## Li2Mn3PuS6 (C2/m)
r²SCAN shifted to the HSE06 gap results
theoretical excess of the optical onset over the energy gap: 0.10 eV
photon energy at which the direct absorption coefficient reaches 10 μm⁻¹: 1.51 eV
α$_{dir}$(589 nm): 39 per μm
limiting efficiency of a 0.5-micrometre-thick solar cell based on the direct absorption spectrum: 29.7 %

## wurtz-kesterite Li$_2$Se$_4$SnZn
r²SCAN results
m$_e$*: 0.36 m₀

## C$_{12}$H$_{12}$CoN$_4$O$_4$ (C2/c)
r²SCAN+rVV10 results
N 2p orbital occupancy per atom: 3.8
centroid of the occupied N 2p PDOS (E$_{VBM}$ = 0): -5.65 eV
H 1s orbital occupancy per atom: 0.6
centroid of the occupied H 1s PDOS (E$_{VBM}$ = 0): -7.11 eV

## F$_6$O$_4$SrZr$_3$ (Fm$\bar{3}$m)
r²SCAN results
average Bader charge of Sr: 1.72 e
average Bader charge of Zr: 2.77 e
average Bader charge of O: -1.32 e
average Bader charge of F: -0.79 e